| Crystal | Case | Functional | Remark | Thermochemical threshold energy at 0 K [eV] |
|---|---|---|---|---|
| gas-phase dissociative electron attachment e⁻ + GeMe3(iPr) → GeMe3⁻ + iPr | - | PBE0-D3(BJ)//ωB97X-D3(BJ) | not checked against measurements | 1.89 |
| the gas-phase dissociative electron attachment e⁻ + ZnH(OEt) → Zn(OEt)⁻ + H | - | r2SCAN-D4//ωB97X-D3(BJ) | not checked against measurements | 1.77 |
| the gas-phase ion-pair formation e⁻ + Mo(cod)(CO)2 → Mo(CO)2⁻ + cod⁺ + e⁻ | cod: 1,5-cyclooctadiene | PBE0-D3(BJ)//ωB97X-D3(BJ) | not checked against measurements | 10.06 |
| gas-phase ion-pair formation e⁻ + MoCp2(NH2) → MoCp2⁺ + NH2⁻ + e⁻ | - | ωB97M-V//ωB97X-D3(BJ) | not checked against measurements | 7.52 |
| the gas-phase dissociative ionization e⁻ + Si(O)Me2 → Si(O)Me + CH3⁺ + 2 e⁻ | - | ωB97M-V//ωB97X-D3(BJ) | not checked against measurements | 13.40 |
| the gas-phase ion-pair formation e⁻ + Si(CH2SiMe3)F3 → SiF3⁻ + CH2SiMe3⁺ (rearranged) + e⁻ | - | PBE0-D3(BJ)//ωB97X-D3(BJ) | not checked against measurements | 8.38 |
| the gas-phase ion-pair formation e⁻ + O2 → O⁺ + O⁻ + e⁻ | parent molecule: oxygen | ωB97M-V//ωB97X-D3(BJ) | not checked against measurements; unsure, as CCSD(T) disagrees | 17.53 |
| ion-pair production in the gas phase (e + RhI(CO)₂ → Rh(CO)₂⁺ + I⁻ + e) | - | CCSD(T)//ωB97X-D3(BJ) | not checked against measurements; a ground state's spin is unsure | 7.54 |
| gas-phase dissociative ionization e⁻ + EtNH2 → C2H5 + NH2⁺ + 2 e⁻ | parent molecule: ethylamine | r2SCAN-D4//ωB97X-D3(BJ) | - | 14.31 |
| Rh(SiH₃)(g) + e⁻ → Rh(g) + SiH₃⁻(g) | - | r2SCAN-D4//ωB97X-D3(BJ) | not checked against measurements; a ground state's spin is unsure; an atom's spin-orbit lowering may be too small | 1.59 |
| the gas-phase ion-pair formation e⁻ + nBuNH2 → nPr⁻ + CH2NH2⁺ + e⁻ | parent molecule: butylamine | r2SCAN-D4//ωB97X-D3(BJ) | not checked against measurements | 9.72 |
| Fe(CO)⁺ + F + 2e⁻ channel in electron ionization of gaseous FeF(CO) | - | ωB97M-V//ωB97X-D3(BJ) | not checked against measurements; unsure, as CCSD(T) disagrees | 12.11 |
| gas-phase ion-pair formation e⁻ + SiPh(OMe)3 → Si(OMe)3⁺ + Ph⁻ + e⁻ | - | r2SCAN-D4//ωB97X-D3(BJ) | not checked against measurements | 9.57 |
| gas-phase dissociative ionization e⁻ + InH2(OSiMe3) → InH(OSiMe3) + H⁺ + 2 e⁻ | - | CCSD(T)//ωB97X-D3(BJ) | not checked against measurements | 16.54 |
| reaction InCl₃(thf)(g) + e⁻ → InCl₃⁻(g) + THF(g) | thf: tetrahydrofuran | PBE0-D3(BJ)//ωB97X-D3(BJ) | not checked against measurements | -1.34 |
| In(SiH₃)(g) + e⁻ → In(g) + SiH₃⁻(g) | - | B2GP-PLYP-D3(BJ)//ωB97X-D3(BJ) | not checked against measurements | 0.82 |
| the gas-phase dissociative ionization e⁻ + TiCl3(OCH2CF3) → TiCl3⁺ + OCH2CF3 + 2 e⁻ | - | ωB97M-V//ωB97X-D3(BJ) | not checked against measurements | 12.96 |
| EI fragmentation Sb(SH)₃ + e⁻ → [SH]⁺ + Sb(SH)₂ + 2e⁻ (gas phase) | - | B2GP-PLYP-D3(BJ)//ωB97X-D3(BJ) | not checked against measurements | 12.81 |
| NCl₂⁺ + Cl + 2e⁻ channel in electron ionization of gaseous NCl₃ | - | B2GP-PLYP-D3(BJ)//ωB97X-D3(BJ) | not checked against measurements | 11.38 |
| WHF₄⁺ + F + 2e⁻ channel in electron ionization of gaseous WHF₅ | - | CCSD(T)//ωB97X-D3(BJ) | not checked against measurements | 13.25 |
| neutral loss of NH₃ on electron ionization of gaseous TiF₄(NH₃) (products: TiF₄⁺ + NH₃ + 2 e⁻) | - | B2GP-PLYP-D3(BJ)//ωB97X-D3(BJ) | not checked against measurements | 15.17 |
| gas-phase dissociative ionization e⁻ + GaEtCl2 → GaEtCl + Cl⁺ + 2 e⁻ | - | PBE0-D3(BJ)//ωB97X-D3(BJ) | not checked against measurements | 17.27 |
| gas-phase dissociative electron attachment e⁻ + Hf(MeCp)2Me(OMe) → Hf(MeCp)Me(OMe) + MeCp⁻ | - | PBE0-D3(BJ)//ωB97X-D3(BJ) | not checked against measurements | 2.39 |
| gas-phase dissociative ionization e⁻ + MoOCl(OMe) → MoOCl + OCH3⁺ (rearranged) + 2 e⁻ | - | B2GP-PLYP-D3(BJ)//ωB97X-D3(BJ) | not checked against measurements | 11.38 |
| Hf(NH₂)⁺ + Cl + 2e⁻ channel in electron ionization of gaseous HfCl(NH₂) | - | PBE0-D3(BJ)//ωB97X-D3(BJ) | not checked against measurements; the spin-orbit correction may lower a closed shell slightly too much | 11.45 |
| the gas-phase dissociative ionization e⁻ + Fe(acac)2 → Fe(acac)⁺ + acac + 2 e⁻ | acac: acetylacetonato | PBE0-D3(BJ)//ωB97X-D3(BJ) | not checked against measurements | 10.97 |
| reaction CF₃CH₂CH₃(g) + e⁻ → CF₃⁻(g) + C₂H₅⁺(g) + e⁻ | parent molecule: 1,1,1-trifluoropropane | PBE0-D3(BJ)//ωB97X-D3(BJ) | not checked against measurements | 10.79 |
| gas-phase dissociative ionization e⁻ + Ru(Me-amd)2(CO)2 → Ru(Me-amd)(CO)2⁺ + Me-amd + 2 e⁻ | Me-amd: N,N'-dimethylacetamidinato | r2SCAN-D4//ωB97X-D3(BJ) | not checked against measurements; a ground state's spin is unsure | 10.06 |
| WHF₃⁻ formation by electron attachment to gas-phase WH₂F₃ with loss of a neutral hydrogen atom | - | B2GP-PLYP-D3(BJ)//ωB97X-D3(BJ) | not checked against measurements; a ground state's spin is unsure | 0.66 |
| the gas-phase ion-pair formation e⁻ + SnO2 → SnO⁺ + O⁻ + e⁻ | - | B2GP-PLYP-D3(BJ)//ωB97X-D3(BJ) | not checked against measurements | 10.74 |
| gas-phase dissociative ionization e⁻ + AlMe2(OH) → AlMe(OH) + CH3⁺ + 2 e⁻ | - | r2SCAN-D4//ωB97X-D3(BJ) | not checked against measurements | 13.39 |
| dissociative electron attachment to gas-phase NHCl yielding Cl⁻ and NH | - | CCSD(T)//ωB97X-D3(BJ) | not checked against measurements | -0.95 |